DFT results

SiHMe3 adsorbed on Si(111), with one H on each top Si atom, coverage 0.87 per nm², intact; HSE06-D3//r²SCAN+rVV10 (remark: not checked against measurements); E_slab+ads − E_slab − E_ads,free: -0.36 eV
pyrrole adsorbed on α-quartz SiO2(0001) with 9.7 geminal silanols per nm², adsorbed as the whole molecule, 0.70 per square nanometre; RPBE-D3//r²SCAN+rVV10 (remark: the same calculation in r2SCAN+rVV10 missed its lab check); E_slab+ads − E_slab − E_ads,free: -0.43 eV